First-principles data

r2SCAN predicts that Al4PtNiSr2 (space group Amm2, #38) has an interband part of Im ε(ω) at a photon energy of 0.5 eV of 62, an interband part of Im ε(ω) at a photon energy of 0.75 eV of 45, an interband part of Im ε(ω) at a photon energy of 1 eV of 25, an interband part of Im ε(ω) at a photon energy of 1.25 eV of 21, an interband part of Im ε(ω) at a photon energy of 1.5 eV of 15 and an interband part of Im ε(ω) at a photon energy of 2 eV of 9.4.

r2SCAN gives IrNi15Co4 (space group P4/mmm, #123) an average Bader charge of Co of 0.23 e, an average Bader charge of Ni of -0.03 e and an average Bader charge of Ir of -0.54 e.

r2SCAN gives Al7AgBa2 (space group P-4m2, #115) a bare intraband plasma frequency ħω_p of 3.61 eV, an unscreened plasma energy (minimum over polarisation directions) of 2.41 eV, a lowest plasmon excitation energy of 11.82 eV, an absorptance averaged over the solar spectrum in the opaque limit of 41 %, a visible light transmittance of a 10 nm film of 17 % and a width of the photon-energy range with hyperbolic dispersion of 0.00 eV.

r2SCAN predicts that Bi2PtZr3Hf3 (space group P-62m, #189) has a volume of 22 A^3/atom.

r2SCAN predicts that Sc5Ni2Ir (space group I4/mcm) has a ratio of absorption cross-section to particle volume for a small sphere suspended in water at wavelengths of 400 to 700 nm of 15 μm²/μm³ and a ratio of absorption cross-section to particle volume for a small sphere suspended in water at wavelengths of 700 to 1350 nm of 6.2 μm²/μm³.

r2SCAN gives CuIrLa4 (space group P21/m, #11) a La–Ir nearest-neighbor distance of 2.79 Å and a La–Cu nearest-neighbor distance of 2.94 Å.

r2SCAN+rVV10 predicts that HgPbCaCl6 (space group P-31c, #163) has a volume of 28 A^3/atom.

r2SCAN predicts that PbTl2O4 (space group Fd-3m, #227) has a frequency of the uppermost O NQR line of 0.162 MHz.